First-principles data

Task: estimate the HSE06 on r2SCAN geometries result for an O atom (bonded to 3 In; 3.36 Å from the defect) at interstitial H (charge -1; as H on metal; nearest metals In at 1.9 Å, In at 2.0 Å, In at 2.8 Å, In at 3.3 Å and In at 3.6 Å) in amorphous In2O3 (remark: such values missed their lab check; a learned potential made the glass; usually not the lowest form at this charge).
Answer: quadrupole coupling C_Q of ¹⁷O 6.10 MHz

Q: What does CCSD(T)//ωB97X-D3(BJ) give for the electron-impact fragmentation of GeF4(OH2) gas into the cation GeF3(OH2)⁺ and the atomic anion F⁻ (remark: not checked against measurements)?
A: The thermochemical threshold energy at 0 K is 9.62 eV.

Q: What does DFT (r2SCAN) give for an O atom (bonded to 1 In, 1 Ga and 1 Zn; 3.87 Å from the defect) at an O vacancy with one H 2.4 Å away (charge -1; as H on metal; the missing O was bonded to 3 Ga; the metals nearest to the vacant site are Ga at 1.4 Å, Zn at 2.0 Å, Ga at 2.3 Å, Zn at 3.0 Å and Ga at 3.2 Å) in amorphous multicomponent oxide with In, Ga and Zn cations in a mole ratio of 1:2:1 (remark: such values missed their lab check; a learned potential made the glass; metals trap two of the electrons, and in HSE06 such forms are almost never as stable as charge +1)?
A: The quadrupole coupling C_Q of ¹⁷O is 6.03 MHz and the field-gradient asymmetry η is 0.04.

Task: estimate the DFT (r2SCAN) result for an O atom (bonded to 2 In and 2 Zn at 1.98 to 2.52 Å) in amorphous In-Ga-Zn oxide (In:Ga:Zn = 5:1:6) (defect-free, quenched sample 7) (remark: such values missed their lab check; a learned potential made the glass).
Answer: quadrupole coupling C_Q of ¹⁷O 3.25 MHz and field-gradient asymmetry η 0.77

Task: estimate the LC-ωPBE-D3(BJ)/SMD//B3LYP-D4 result for HF2⁻-mediated Si–N bond breaking in the Si(NH2)2(OH)-NHSiH3 cluster model of silicon nitride in water (4 added explicit waters, c(etchant) = 1 mol/L, along the associative path) (remark: this method missed its lab check; probably overstates the barrier, as another protonated group would leave first; ωB97M-V's Si-N barriers are far below those from measured etch rates).
Answer: Gibbs energy barrier at 25 °C (largest rise from the reactants or any minimum reached first) 66.2 kJ/mol and log10 of the Eyring rate per bond in s⁻¹ (25 °C, 1 mol/L of etchant) 1.2

Q: What does DFT (r2SCAN) give for Bi at the coincidence interface of Mo(110) with N-terminated TiN(111) (one solute atom per 0.98 nm², matched at 14:13 surface cells, rotated by 0.8°, TiN strained by 0.2% and -2.7%) (remark: not checked against measurements; an idealized interface, with no sites tried inside the TiN)?
A: The segregation energy from a substitutional site in bulk Mo (negative if bound) (most stable site) is -0.61 eV.

Q: What does DFT (r2SCAN) give for one impact of a neutral 25 eV Cl atom on clean Si(100) (p(2×2), buckled dimers) (normal incidence, impact line 1.79 Å from a top Si atom and 0.84 Å from another Si atom 1.4 Å below the top, slab at 0 K) (remark: not checked against measurements; not converged with the k-mesh; one trajectory, not a mean; too near zero to tell its sign)?
A: The lasting energy change (of the relaxed slab holding the Cl and whatever left it, at rest, over the untouched slab and the free projectile) is -0.36 eV.

Task: estimate the DFT (r2SCAN) result for a Zn atom (neighbours O at 1.88, 1.98 and 2.27 Å; nearest metal Zn at 2.66 Å; 2.97 Å from the defect) with the most spin in its sphere at an O vacancy holding one H (charge 0; as H on metal; the missing O was bonded to 1 Ga and 3 Zn; nearest metals Zn at 1.9 Å, Zn at 2.1 Å, Ga at 2.1 Å, Zn at 3.0 Å and Ga at 3.3 Å) in amorphous Ga-Zn-O with Ga:Zn = 1:1 (remark: a learned potential made the glass; the structure isn't a minimum in HSE06; it may ionize in a larger cell; this form is never the stable one in HSE06).
Answer: net s spin on the atom (in its PAW sphere) 0.121 electrons, net p spin on the atom (in its PAW sphere) 0.054 electrons and net d spin on the atom (in its PAW sphere) -0.011 electrons

Q: What does RPBE//rev-vdW-DF2 give for adsorbed SiHCl3 on the Si-terminated CoSi2(111) slab with a preadsorbed iPr-amd coverage of 1.3 nm⁻² (1.49 nm² cell, iPr-amd: N,N'-diisopropylacetamidinate) (remark: the same calculation in rev-vdW-DF2 missed its lab check on clean surfaces; the clean surface's cell may differ in width)?
A: The change in adsorption energy from the clean surface (positive if weaker) is 0.03 eV.

Q: What does BEEF-vdW on rev-vdW-DF2 geometries give for an ordered monolayer of the phosphonic acid C7H9O3P (R-PO(OH)2 → RPO3H* + H*, R = benzyl, H* on a surface anion) on bare rutile SnO2(110) (4.66 molecules per nm², 2 per cell) (remark: this kind of calculation missed its lab check; sensitive to the slab's thickness; such changes were mostly too negative; not every molecule is bonded to the surface; a proton has passed between the heads, so the equation gives their average form; may be far off, as the layer closes the slab's gap)?
A: The change in work function on coating (the step in the vacuum level, with no band bending) is -1.17 eV.

Task: estimate the DFT (r2SCAN) result for an O atom (bonded to 3 In and 1 Zn; 2.58 Å from the defect) at interstitial H (charge -1; as a hydroxyl; nearest metals Zn at 2.1 Å, Zn at 2.4 Å, In at 2.7 Å, In at 2.8 Å and In at 2.9 Å) in amorphous In-Zn-O with In:Zn = 2:1 (remark: not checked against measurements; a learned potential made the glass; it may ionize in a larger cell; metals trap two of the electrons, and in HSE06 such forms are almost never as stable as charge +1; without the cell's charged background, about 0.2 eV higher per unit of positive charge; with the core hole its sign may differ).
Answer: initial-state O 1s binding-energy shift (relative to its element's mean in the defect-free film) 0.02 eV and initial-state O 1s binding-energy shift (relative to the same atom without the defect) 0.02 eV

Q: What does r2SCAN with HSE06 band edges + a polaron self-interaction correction give for an Ag_Al center in GaAl3P4 (space group No. 215) (atomically ordered alloy, each species in equilibrium with its pure elemental phase) (remark: not checked against measurements)?
A: The formation energy with Fermi level in mid gap is 3.35 eV and the most stable charge with Fermi level in mid gap is -1 e.